Computed values

Q: What does r2SCAN+SOC give for holes in YInS3 [P21/m]?
A: The Seebeck coefficient (1e+18 cm⁻³ doping, 900 K) is 760 μV/K, the Seebeck coefficient (1e+19 cm⁻³ doping, 900 K) is 562 μV/K, the Seebeck coefficient (1e+20 cm⁻³ doping, 900 K) is 365 μV/K and the Seebeck coefficient (1e+21 cm⁻³ doping, 900 K) is 183 μV/K.